Simulation summary

SevenNet-0 (machine-learned potential) predicts that Sc4HfNbCo6 in I4/mmm has an elastic stiffness constant C44 of 12.38 GPa, a ν (Hill average) of 0.430, a longitudinal wave velocity of the polycrystalline aggregate of 4.576 km/s, a transverse sound velocity vt of the polycrystalline aggregate of 1.606 km/s and a θD from elastic constants of 219.5 K.
PET-OMAD-S (machine-learned potential) predicts that Cs₂HgSnTe₄ in I4̄2m, no. 121 has an elastic stiffness constant C44 of 6.55 GPa, a ν (Hill average) of 0.268, a longitudinal wave velocity of the polycrystalline aggregate of 2.110 km/s, a transverse sound velocity vt of the polycrystalline aggregate of 1.188 km/s and a θD from elastic constants of 117.4 K.
SevenNet-l3i5 (machine-learned potential) predicts that ScTaGa in P4/nmm, no. 129 has an elastic stiffness constant C44 of 5.54 GPa and a ν (Hill average) of 0.410.
GFN1-xTB (tight binding) gives Pb₄MgTeSe₄ in I4/m, no. 87 an elastic stiffness constant C44 of 14.59 GPa, a ν (Hill average) of 0.286, a longitudinal wave velocity of the polycrystalline aggregate of 3.880 km/s, a transverse sound velocity vt of the polycrystalline aggregate of 2.125 km/s and a θD from elastic constants of 240.2 K.
PET-MAD-S 1.6 (machine-learned potential) predicts that IrTiCu₆ in P4/mmm, no. 123 has an elastic stiffness constant C44 of 90.11 GPa, a ν (Hill average) of 0.346, a longitudinal wave velocity of the polycrystalline aggregate of 4.739 km/s, a transverse sound velocity vt of the polycrystalline aggregate of 2.300 km/s and a θD from elastic constants of 331.6 K.
PET-OMat-S (machine-learned potential) predicts that YCu₄Si₂ in I4/mmm, no. 139 has an elastic stiffness constant C44 of 35.95 GPa, a ν (Hill average) of 0.349, a longitudinal wave velocity of the polycrystalline aggregate of 4.977 km/s, a transverse sound velocity vt of the polycrystalline aggregate of 2.396 km/s and a θD from elastic constants of 331.2 K.
Stillinger-Weber (force field) gives Cd₂Zn₂SeTe₃ in R3m, no. 160 an elastic stiffness constant C44 of 20.43 GPa, a ν (Hill average) of 0.311, a longitudinal wave velocity of the polycrystalline aggregate of 3.713 km/s, a transverse sound velocity vt of the polycrystalline aggregate of 1.944 km/s and a θD from elastic constants of 209.7 K.
rVV10 predicts that GePTe₃ in R3̄, no. 148 has an elastic stiffness constant C44 of 8.76 GPa and a ν (Hill average) of 0.254.